Simulation summary

Al1 As3 Ga3 P1 (R3m), pressurized to 4 GPa by HSE06 => lattice parameter along the a axis 3.917 Å, unit cell dimension c 38.40 Å, crystallographic density D$_x$ 4.801 g/cm³, avg. NN distance r$_{NN}$ 2.385 Å, shortest As–neighbor distance in the first coordination shell 2.406 Å, distance from As to its farthest first-shell neighbor 2.423 Å
CaCu2Sn2 (C2/m), -1.5% uniaxial strain along [001], other dimensions held by PBEsol => frequency of the lowest Γ-point optical mode (negative values denote imaginary frequencies) 97.23 cm⁻¹